| crystal | symmetry | case | functional | remark | surface energy [J/m²] |
|---|---|---|---|---|---|
| K2SrCd2O4(010) slab | C2/m | 5.6 Å thick | HSE06 hybrid DFT | - | 0.61 |
| PbCd3Se2Te2(010) slab | Amm2 | 15.1 Å thick | HSE06 hybrid DFT | - | 0.13 |
| Eu5Pd2 | C2/c | (001) surface, 11.4 Å film | r2SCAN meta-GGA | - | 0.76 |
| Sc4InBiN2(11-20) slab | P-6m2 | 6.6 Å thick | r2SCAN meta-GGA | - | 1.22 |
| La3Ir(100) slab | Pnma | 11.0 Å thick | HSEsol+SOC | doubtful: it includes the strain energy of another functional's geometry | 1.06 |
| delafossite AgAlO2(10-10) slab | R-3m | 4.2 Å thick | r2SCAN+rVV10 | doubtful: it includes the strain energy of another functional's geometry | 2.73 |
| Ta2NbMo3(110) slab | P4/mmm | 9.0 Å thick | DFT (PBEsol) | - | 2.93 |
| Y6P5As(010) slab | C2/m | 6.0 Å thick | PET-OMAD-S (machine-learned potential) | - | 1.71 |
| CaLa2Cu2O6(101) slab | I4/mmm | 3.7 Å thick | r2SCAN+D3(BJ) | - | 1.27 |
| Au5Cu(10-10) slab | P-62m | 8.5 Å thick | r2SCAN+SOC | - | 1.13 |
| YbNiAl(10-10) slab | P-62m | 17.1 Å thick | BEEF-vdW | doubtful: it includes the strain energy of another functional's geometry | 1.13 |
| La3Cu2Zn7 | C2/m | (100) surface, 4.4 Å film | r2SCAN meta-GGA | - | 1.03 |
| TaGe2 | P6222 | (0001) surface, 4.5 Å film | SevenNet-0 (machine-learned potential) | - | 1.09 |
| SrCuBi(11-20) slab | R3m | 9.1 Å thick | SOGGA | doubtful: it includes the strain energy of another functional's geometry | 0.72 |
| Y6SiTe3S2(010) slab | C2/m | 12.2 Å thick | rev-vdW-DF2 | doubtful: it includes the strain energy of another functional's geometry | 1.02 |
| Sn2HgBi2(100) slab | P-1 | 8.8 Å thick | DFT (PBEsol) | - | 0.41 |